Simulation summary

| formula | space group | case | functional | remark | result |
|---|---|---|---|---|---|
| hexagonal ruthenium metal | P63/mmc | random distribution of P on the Ru sublattice, 12.0 per 100 lattice sites | r2SCAN on PBEsol geometries | - | approximate Ru share of the projected DOS at the Fermi level 99 %; approximate P share of the projected DOS at the Fermi level 1 % |
| gas-phase fragmentation of PdS⁺ to S⁺ and neutral Pd | - | - | ωB97M-V//ωB97X-D3(BJ) | not checked against measurements | dissociation energy at 0 K 4.28 eV |
| the gas-phase dissociative ionization e⁻ + RuS → Ru + S⁺ + 2 e⁻ | - | - | r2SCAN-D4//ωB97X-D3(BJ) | not checked against measurements; an atom's spin-orbit lowering may be too small | thermochemical reaction threshold ΔE(0 K) 14.74 eV |
| monoclinic zirconium dioxide | P21/c | Ru_i defect | r²SCAN | - | nearest-neighbor Ru-O distance (charge state +4) 1.91 Å; nearest-neighbor Ru-O distance (charge state +3) 1.99 Å; nearest-neighbor Ru-O distance (charge state +2) 2.04 Å; nearest-neighbor Ru-O distance (charge state +1) 2.07 Å; nearest-neighbor Ru-O distance (charge state 0) 2.07 Å; nearest-neighbor Ru-O distance (charge state -2) 2.03 Å |